Computed values

r2SCAN run on ScU3Cu8Si8 in I4mm finished: calculated Eg = 0.00 eV
r2SCAN+D3(BJ) run on C20H8N2S4 in P21, at 6 GPa finished: calculated Eg = 1.50 eV
HISS run on Al₂CoFe in I4/mmm finished: calculated Eg = 0.00 eV
PBEsol0 run on C₁₄H₁₂Br₄ in P-1, 1 GPa finished: calculated direct gap Eg,dir = 4.277 eV
PBEsol run on Pd₃Pt₃Y₂ in Pmmm finished: atomic volume = 16.7 Å³/atom
PBEsol+D3(BJ) run on ordered SnS₁.₅Te₀.₅ in P3m1 finished: calculated Eg = 0.00 eV
PET-OMat-S (machine-learned potential) run on Zr5Al2B3 in R-3m finished: Voigt–Reuss–Hill shear modulus = 50.33 GPa, aggregate Young's modulus Y (VRH) = 129.2 GPa, elastic tensor component C11 = 153.7 GPa, elastic tensor component C12 = 76.03 GPa, elastic tensor component C13 = 64.71 GPa, elastic tensor component C33 = 175.9 GPa
HSE06 run on Al₂Ir₃Ta in P4/mmm, 10 GPa finished: atomic volume = 13.6 Å³/atom
SevenNet-l3i5 (machine-learned potential) run on ordered Cs₀.₇₅Rb₀.₂₅O₂ in C2 (remark: doubtful: it relaxed to a cell whose proportions differ from the given one's by over 8%) finished: atomic volume = 23.7 Å³/atom
PBEsol run on BaSn in P4/mmm (remark: doubtful) finished: DOS within ~0.2 eV of EF = 0.492 states/eV per atom, mean magnitude of the group velocity on the Fermi surface = 7.517 10⁵ m/s, structural energy difference relative to the P63/mmc form = -93.73 meV atom⁻¹
HSE06 run on PtP in R-3m, ε_biax = -4.5% in the (0001) plane finished: calculated Eg = 0.00 eV
mBJ run on HgAg₂SiOTe₃ in Cm finished: calculated direct gap Eg,dir = 1.234 eV